DFT results

* CaCdMnF6 (calcium cadmium manganese fluoride) in P4_2nm: r2SCAN+U magnetic moment per atom 0.56 μB per atom
* Ca7CrN6 (calcium chromium nitride) in Pbcn: r2SCAN meta-GGA magnetic moment per atom 0.00 μB per atom
* Zr-Co-Al compound Zr4CoAl in I422: r2SCAN meta-GGA magnetic moment per atom 0.06 μB per atom
* CeY4N5 in I4/m: r2SCAN meta-GGA magnetic moment per atom 0.04 μB per atom
* Sr2FeGaO5 (strontium iron gallium oxide) in Cmc2_1: r2SCAN+U magnetic moment per atom 0.00 μB per atom
* NbIn2Cl4F2 in C2/m: r2SCAN+rVV10 magnetic moment per atom 0.00 μB per atom
* Li4Y3PaSe8 (lithium yttrium protactinium selenide) in R-3m: r2SCAN meta-GGA magnetic moment per atom 0.00 μB per atom
* Sc3In3UTe8 in R-3m: r2SCAN+rVV10 magnetic moment per atom 0.16 μB per atom